Ba$_2$TlTaO$_6$ [Fm$\bar{3}$m, No. 225] (-1.6% [001] uniaxial strain) was studied in HSE, where its lowest zone-center optical phonon frequency (negative if imaginary) equals -97.49 cm-1. Within optB86b-vdW, ordered TiPtS$_{1.5}$Se$_{2.5}$ [Pm, No. 6] (+2.25% [001] uniaxial strain) is found to have a near-Fermi-level density of states (DOS, window half-width ≈ 0.4 eV) of 0.298 states/eV per atom. Within PET-OMat-S (machine-learned potential), Mo2Nb3N5 [P-6m2] (remark: without LO-TO splitting) is found to have a top zone-centre optical mode of 657 cm-1. Mg$_2$Al$_2$Te$_4$Se [P$\bar{3}$m1, No. 164] (+0.5% [1$\bar{1}$00] uniaxial strain) was studied in rVV10 (remark: without LO-TO splitting), where its top zone-centre optical mode equals 388 cm-1. Within LAK, Mo2N [P-31m] is found to have a theoretical band-gap energy of 0.00 eV. In the lab, Mo2N (phase not stated) shows a band gap of 0 eV (a metal, no gap). Within PET-OMat-S (machine-learned potential), Mg$_2$LaCu$_2$ [I4/mmm, No. 139] is found to have a bulk modulus K of 54 GPa. Within r²SCAN, Ag4Au2In [Cm] is found to have an E$_{form}$ of -0.10 eV per atom. AgHS [Aem2, No. 39] (under biaxial strain of +1.5% in the (100) plane, other dimensions fixed) was studied in rVV10, where its lowest zone-center optical phonon frequency (negative if imaginary) equals 48.22 cm-1. Within r²SCAN, ordered Sc$_{0.5}$In$_{0.5}$N [R3m, No. 160] (+0.75% [0001] uniaxial strain) is found to have a mean transverse normal strain of -0.192 %. Within GGA-PBEsol, Sr2TiPbO6 [Fm-3m] (on the lattice of Ba2TiPbO6) (remark: without LO-TO splitting) is found to have a top zone-centre optical mode of 736 cm-1. Within AM05+U, bismuth ferrite (BiFeO$_3$) [R$\bar{3}$c, No. 167] is found to have a magnetization M of 1.00 Bohr magnetons per atom. When BiFeO3 (perovskite) is measured, the saturation moment per atom is 0.01 μB (in a saturating field, 5 K, weak ferromagnetism of canted antiferromagnet, epitaxial film, SQUID magnetometry). Within GGA-PBEsol, VCu$_2$ [Immm, No. 71] (in the VNi$_2$ lattice) is found to have an average nearest-neighbour interatomic distance of 2.475 Å and an average nearest-neighbor distance at the 12-coordinate Cu site of 2.494 Å. Cd2Zn2S3Se [Cmm2] (+3.6% uniaxial strain along [010]) was studied in HSE, where its theoretical band-gap energy equals 2.19 eV. CuCd$_2$InS$_4$ [I$\bar{4}$2m, No. 121] was studied in r²SCAN (remark: without LO-TO splitting), where its top zone-centre optical mode equals 306 cm-1. Within r²SCAN, Ti2Mo2C3 [C2/m] (on the lattice of Ti2Cr2C3) is found to have a lowest zone-center optical phonon frequency (negative if imaginary) of 172.9 cm-1. Within GGA-PBEsol, MoCoRh$_5$Ga [Pmmm, No. 47] (remark: without LO-TO splitting) is found to have a top zone-centre optical mode of 255 cm-1. Pd$_3$MgCu$_2$ [P$\bar{3}$m1, No. 164] (in the Pd$_3$AgCu$_2$ lattice) was studied in GGA-PBEsol, where its c-axis resistivity–mean free path product equals 12.52 10⁻¹⁶ Ω m². Within HSE, Zn2SnSiSb4 [I-4] is found to have an E$_{form}$ of -0.08 eV per atom. Within OFR2, CsK$_2$TlCl$_4$ [P2/m, No. 10] (+0.8% (001) biaxial strain) is found to have a V/N of 32.9 Å³ per atom. CoNi$_2$ [I4/mmm, No. 139] (under biaxial strain of +1% in the (001) plane, other dimensions fixed) was studied in optB88-vdW, where its theoretical band-gap energy equals 0.00 eV. RhAu [I4$_1$/amd, No. 141] was studied in GGA-PBEsol, where its near-Fermi-level density of states (DOS, window half-width ≈ 0.2 eV) equals 1.295 states/eV per atom, its average Fermi velocity equals 2.822 10⁵ m/s, its spin polarisation of the electronic states near the Fermi level equals -3.64 % and its largest on-site spin moment equals 0.754 μ_B. Within HSE, ZrRh$_2$Zn [Fm$\bar{3}$m, No. 225] (in the TiRh$_2$Zn lattice) is found to have a theoretical band-gap energy of 0.00 eV. Within WC, ordered Mg$_{0.5}$Cd$_{0.5}$Se [P1, No. 1] is found to have an E$_{form}$ of -0.88 eV per atom. Within HSE, bismuth oxyselenide (Bi$_2$O$_2$Se) [I4/mmm, No. 139] (+4.5% [001]/[110] shear strain) is found to have an average nearest-neighbour interatomic distance of 2.451 Å, a shortest Se nearest-neighbour distance of 3.140 Å and a first-shell Se bond distance (max.) of 3.876 Å. Within HSE, ordered InAl$_{0.5}$Ga$_{0.5}$BN$_3$ [P1, No. 1] (3 GPa) is found to have a theoretical band-gap energy of 2.85 eV. Ni$_7$Al [I4/mmm, No. 139] (-1.5% (100) biaxial strain) was studied in r²SCAN, where its V/N equals 10.6 Å³ per atom. Within GGA-PBEsol, hcp Cd [P63/mmc] (at 6 GPa) (remark: doubtful: the k-mesh, or the interpolation on it, may be too coarse) is found to have a near-Fermi-level density of states (DOS, window half-width ≈ 0.2 eV) of 0.282 states/eV per atom, an average Fermi velocity of 11.52 10⁵ m/s, a direction-averaged Drude plasma frequency of 8.389 eV, an intraband plasma frequency ω$_p$ (E ∥ ab) of 7.316 eV, a Drude ħω_p (c-axis component) of 10.20 eV and an orientation-averaged ρλ product of 10.07 10⁻¹⁶ Ω m². copper metasilicate (CuSiO$_3$) [Pmma, No. 51] was studied in LDA (remark: not the ground state), where its largest on-site spin moment equals 0.640 μ_B. LiAgZnIn [F$\bar{4}$3m, No. 216] (in the PdAgZnIn lattice) was studied in r²SCAN, where its near-Fermi-level density of states (DOS, window half-width ≈ 0.2 eV) equals 0.234 states/eV per atom and its average Fermi velocity equals 13.17 10⁵ m/s. Within MN12-SX, Rb3TaS2Se2 [Fmm2] is found to have a theoretical smallest valence-to-conduction band gap at the same k-point of 3.053 eV. Within rVV10, Ag1 Cu1 O10 Te4 [P1̄, no. 2] is found to have a magnetization M of 0.00 Bohr magnetons per atom. CaPb2TeO6 [C2/m] was studied in HSE06+BSE, where its refractive index at 589 nm including excitonic effects equals 2.382.